HSE run on AgGa4AlS8 (P-42m, tetragonal) finished: lowest zone-centre optic mode frequency (negative when imaginary) = 49.38 cm⁻¹
r²SCAN run on TiRu3C (Pm-3m, cubic) finished: lowest zone-centre optic mode frequency (negative when imaginary) = 103.7 cm⁻¹, total EPC strength λ = 0.242, electron MFP at 300 K = 10.64 nm
r²SCAN run on Ca2Co3Ag (R-3m) finished: lowest zone-centre optic mode frequency (negative when imaginary) = 116.0 cm⁻¹
GGA-PBEsol run on Cu3AsS4 (P-43m, cubic) finished: lowest zone-centre optic mode frequency (negative when imaginary) = 80.73 cm⁻¹
HSE run on Ta2VMo2 (R-3m, rhombohedral) finished: lowest zone-centre optic mode frequency (negative when imaginary) = 152.1 cm⁻¹
r²SCAN run on Rb2PdAsP (P2_1/m, monoclinic), (001)-plane biaxial strain: +2.4%, cell clamped out of plane finished: lowest zone-centre optic mode frequency (negative when imaginary) = 36.43 cm⁻¹, mean high-frequency relative permittivity = 6.360, isotropically averaged refractive index n(λ → ∞) = 2.522
HSE run on Ca2BiBr (R-3m, rhombohedral), [0001] axis strained uniaxially by +2% finished: lowest zone-centre optic mode frequency (negative when imaginary) = 22.02 cm⁻¹
PET-OMat-S (machine-learned potential) run on ordered CdS0.8Se0.2 (R3m, rhombohedral), under 8 GPa pressure finished: lowest zone-centre optic mode frequency (negative when imaginary) = 17.95 cm⁻¹
r²SCAN run on HfAl2Mn3 (P4/mmm, tetragonal), strained +5.4% in shear between [100] and [001] finished: lowest zone-centre optic mode frequency (negative when imaginary) = 112.3 cm⁻¹
r2SCAN+D3(BJ) run on HgSe (Pnma), -2.25% biaxial strain in the (100) plane, other dimensions held finished: lowest zone-centre optic mode frequency (negative when imaginary) = 15.66 cm⁻¹
r²SCAN run on ordered Cd0.75Hg0.25Te (R3m, rhombohedral), [1-100] axis strained uniaxially by +2.25% finished: lowest zone-centre optic mode frequency (negative when imaginary) = 19.36 cm⁻¹
r²SCAN run on L12 ZrRh3 (Pm-3m), +1.2% biaxial strain in the (111) plane finished: lowest zone-centre optic mode frequency (negative when imaginary) = 144.3 cm⁻¹
r2SCAN+D3(BJ) run on 2H-chromium disulfide, strained +1.8% in shear between [11-20] and [0001] finished: lowest zone-centre optic mode frequency (negative when imaginary) = 24.99 cm⁻¹
GGA-PBEsol run on Y3AgGa2 (P4/mmm), on the lattice of Sc3AgGa2 finished: lowest zone-centre optic mode frequency (negative when imaginary) = 97.89 cm⁻¹
BEEF-vdW run on Ag2ZnSn (Cmmm, orthorhombic) finished: lowest zone-centre optic mode frequency (negative when imaginary) = 17.98 cm⁻¹
r²SCAN run on ordered Mg0.6Zn0.4Se (I-4m2, tetragonal), +3% strain along the [110] axis, no transverse cell relaxation finished: lowest zone-centre optic mode frequency (negative when imaginary) = 51.63 cm⁻¹, mean high-frequency relative permittivity = 5.012, isotropically averaged refractive index n(λ → ∞) = 2.239